Compound	Symmetry	System	Theory	Remark	Result
decomposition of adsorbed SiH3Cl to adsorbed SiH3 and adsorbed Cl on silicon-terminated C54 TiSi2(111) with 5.9 preadsorbed iodine atoms per square nanometer	-	1.36 nm² cell	RPBE//rev-vdW-DF2	the surface itself rearranges; the layer has a lower arrangement that the search missed; the path may rise further; only an estimate, as no saddle converged	reverse barrier height, E_b,rev, from products at infinite separation on the surface 0.58 eV
hexagonal La2O3	P-3m1	Br migration by the interstitial mechanism, path: the lowest for long-range travel within one plane, charge +1	HSE06	not checked against measurements	migration barrier E_m 2.70 eV; ΔV_m (> 0 if the migration barrier rises under compression) -4.7 Å^3; strain derivative of the migration barrier for biaxial strain in the (001) plane (tensile positive) 52 meV/%; smallest signed change in migration barrier per unit tensile strain over all orientations, uniaxial stress along [100] -83 meV/%; (∂E_m/∂ε)_max over orientations, uniaxial stress along [100], tension positive 105 meV/%
Si3≡Si• dangling bond near the HfSiO4/Si(001) interface	-	0.6 Å into the Si from interface 1, the upper (001) face of Si against HfSiO4, total charge 0, reaction: Si• + H2S → Si-SH + H	LC-ωPBE	one path at one site in one model; the released atom ends up bonded, not free; an end point may not be fully relaxed; the path dips below its start; not checked against measurements	ΔE_IS vs. DB⁰ + H2S(g) 0.60 eV
amorphous HfO2 on an amorphous In2O3 substrate	-	O vacancy with added N (charge +4; spin moment 1 μB; 0.3 Å into the amorphous In2O3 from the interface; nearest its centre are N at 0.0 Å, O at 1.3 Å and O at 1.4 Å) in a stack	PBEsol on HSE06 geometries	atoms' shifts narrowly missed their lab check; one small model of the interface; includes a wider rearrangement of the stack; atoms move off their sites	defect-induced initial-state O 1s core-level shift for one atom 1.3 Å from the defect center 2.63 eV; defect-induced initial-state O 1s core-level shift for one atom 1.4 Å from the defect center 2.80 eV; defect-induced initial-state Hf 4f core-level shift for one atom 2.3 Å from the defect center 0.46 eV; defect-induced initial-state Hf 4f core-level shift for one atom 2.4 Å from the defect center 0.21 eV; defect-induced initial-state O 1s core-level shift for one atom 2.7 Å from the defect center 0.40 eV; change in O 1s binding energy on introducing the defect (initial-state model, single atom, lower in value of 2 kinds of site 2.8 Å from the defect centre) 0.37 eV
a-Al2O3 between two TiN(001) contacts	-	Al atom (bonded to 1 N at 1.81 Å and 3 O at 1.81 to 1.84 Å; bonded to the added N; 3.6 Å into the amorphous Al2O3 from the electrode's outer plane) at N on O's site (2.1 Å into the amorphous Al2O3 from the electrode's outer plane) in a stack	r²SCAN ΔSCF	atoms' shifts narrowly missed their lab check; one small model of the interface; the stack has a lower, rebuilt form; the frozen core made Al's shifts 12% off in test molecules	Al 2p core-level shift relative to the same atom in the defect-free structure -1.05 eV
GaN(10-10), with one F on each top Ga and one H on each top N	-	etch step *GaF + HF(g) → *GaF-F + H (on 1 N) (HF splitting its H-F bond), 0.99 nm² cell	RPBE//r²SCAN+rVV10	not checked against measurements; a higher saddle may lie on the way; the saddle covers only a later part of the step; the saddle covers only part of the step	E_a,rev 1.10 eV
GaAs	F-43m	Se on As's site at the As core of the Lomer edge dislocation, Burgers vector 1/2⟨110⟩, line along ⟨110⟩, glide plane (001), core structure: 5/7 ring, one defect per 16.0 Å of line	r2SCAN	this method missed its lab check in Si; may be much too strong, as the cell's other dislocations add to the shear; the clean dislocation would itself be charged; includes the potential of a charged line, which depends on the cell; the crystal between the cell's cores is strongly sheared	dislocation binding energy of the defect with charge +1, positive if attractive 0.04 eV
N_O with added H near the a-SiO2/a-InGaZnO4 interface	-	6.5 Å into the amorphous InGaZnO4 from interface 1	HSE06	one site in one model	net spin moment, q = +1 1 μB; largest local magnetic moment by Hirshfeld analysis, on N, charge state +1 0.79 μB
aluminium	Fm-3m, #225	S interstitial at the 1/2⟨110⟩ edge dislocation, Burgers vector 1/2⟨110⟩, line along ⟨112⟩, glide plane (111), one defect per 9.8 Å of line	PBEsol	the same calculation in r2SCAN missed its lab check	binding energy to the dislocation (positive = attractive) 1.78 eV
Hf/Au(111) (single adatom)	-	-	transition-state theory on PBEsol with r²SCAN+rVV10's prefactor	the same calculation in r2SCAN+rVV10 missed its lab check on barriers; the adatom is metastable, as it's lower once it enters or rearranges the surface; only a scale, as the barrier is under 3 kT	jump rate per path along the easiest diffusion direction at 250 °C 3e+11 s⁻¹; jump rate per path along the easiest diffusion direction at 400 °C 4.9e+11 s⁻¹
Ge dangling bond backed by two Si and one Ge near the interface of SiO2 on relaxed Si0.25Ge0.75(001)	-	0.9 Å into the Si0.25Ge0.75 from interface 1, total charge 0, reaction: Ge• + H2 → Ge-H + H	r²SCAN+rVV10	one path at one site in one model; the same calculation in HSE06 missed its lab check	ΔE_rxn (separated reactants → separated products) 1.35 eV
GaAlAs2 in the P-4m2 structure with 6.25% Se occupancy of the As sublattice (1.4×10²¹ cm⁻³)	-	ordered alloy, periodic array of neutral dopants, at the undoped r2SCAN lattice, no spin-orbit coupling	LAK on r²SCAN geometries	not checked against measurements	doped-to-undoped band velocity ratio at the Fermi surface, corrected for supercell band folding 0.97; Bloch character of the unfolded band at the Fermi energy 95 %; site-projected band weight on Se (Fermi surface) 4.5 %; host band weight on the substitution site before doping (at the Fermi surface) 2.5 %
4H-carborundum	P6_3mc, #186	Al_Si–Ge_Si center, on the hexagonal site of Si and the hexagonal site of Si, net spin 1 μB at charge 0 and 0 μB at charge -1	DD-r²SCAN	the pair isn't bound at some charges; such values missed their lab check	classical (Franck-Condon) emission energy for radiative electron capture at charge 0 3.00 eV; optical ionization energy (vertical) for electron detrapping from charge -1 3.35 eV; vertical emission energy for radiative capture of a hole by the defect in charge state -1 0.15 eV; vertical photoionization energy for hole emission from charge state 0 0.51 eV
amorphous In-Ga mixed oxide with a molar In-to-Ga ratio of 2:1	-	O atom (neighbours Ga at 1.86 Å (which has 4 O), Ga at 1.88 Å (4 O), In at 2.08 Å (5 O); 1.87 Å from the defect) at an O vacancy (charge +2; the missing O was bonded to 3 In and 1 Ga; nearest metals Ga at 2.1 Å, In at 2.4 Å, In at 2.6 Å, Ga at 3.2 Å and In at 3.3 Å), 1 eV broadening, energy scale calibrated to ZnO's measured peak	r²SCAN with half a core hole	not checked against measurements; a learned potential made the glass	O K-edge XANES peak height (absolute cross section, peak 1 of 2) 1.25 Mb; absolute height of the 2nd of 2 peaks in the oxygen K-edge absorption spectrum 0.53 Mb
α-cristobalite SiO2(101) with 4.9 single silanols per nm²	-	band of the rock of CH3 bonded to N (mixed with the antisymmetric deformation of CH3 bonded to N; the highest in wavenumber of 3 such; 3 modes per cell) at the reacting site after the step Ge-O-H* + Hf(NMe2)4 → Ge-O-Hf(NMe2)3* + HNMe2 (earlier: GeCl4 binds at O-H and loses Cl as HCl, then H2O replaces the grafted group's Cl with OH, releasing HCl (three times)), 1.6 nm² cell	r²SCAN+rVV10	such values missed their lab check in r2SCAN+rVV10; the product may have lower forms	lowest harmonic frequency in the band 1259 cm⁻¹; harmonic vibrational frequency of the band's highest mode 1280 cm⁻¹; ω_harm for an E-field along the surface normal 1261 cm⁻¹; harmonic wavenumber for an electric field parallel to the surface 1276 cm⁻¹
single Co adatom on the Cu(111) surface whose outermost layer is one-quarter Ru	-	-	PBEsol	not checked against measurements; the added element's arrangement is assumed	lowest-barrier direction's hop activation energy 0.638 eV